First-principles data

[HSE06] MgO (Fm-3m), Ge on Mg's site, charge +1, spin 1/2, about Oh symmetry, nucleus: Mg with 6 O at 2.07 to 2.13 Å, 3.01 Å from the atom with the most spin, mean of 12 alike (remark: this charge is never the stable one; the isotropic part lacks core polarization): isotropic part of the ²⁵Mg hyperfine tensor = 0.43 MHz, ²⁵Mg axial hyperfine parameter b (A∥ = a + 2b) = -0.08 MHz